Calculated properties

Compound & Space group & Method & Mean free path of conduction electrons at 300 K with the r2SCAN meta-GGA [nm] \\
\hline
ScHf5N5 & C2/m & phonons alone in r2SCAN, at 300 K & 5.6 \\
Ni3PtZn4 & Pmmm & phonons alone in r2SCAN, at 300 K & 26.7 \\
ordered Cs0.5K3.5Br & R-3m & phonons alone in r2SCAN, at 300 K & 31.3 \\
rock-salt samarium monobismuthide & - & phonons alone in r2SCAN, at 300 K & 30.3 \\
IrGe & Pnma & phonons alone in r2SCAN, at 300 K & 3.6 \\
Sc3Hf3Os4Ir2 & Pmm2 & phonons alone in r2SCAN, at 300 K & 77.4 \\
Ti5B4C3 & P-3m1 & phonons alone in r2SCAN, at 300 K & 20.8 \\
ErHg2In & Fm-3m & phonons alone in r2SCAN, at 300 K & 9.1 \\
Sc2RhIr & Fm-3m & phonons alone in r2SCAN, at 300 K & 50.9 \\
Li3Pd2 & R-3m & phonons alone in r2SCAN, at 300 K & 20.3 \\
Mg6Pd3Sn & P4/mmm & phonons alone in r2SCAN, at 300 K & 12.6 \\
Y8N7 & Fm-3m & phonons alone in r2SCAN, at 300 K & 12.5 \\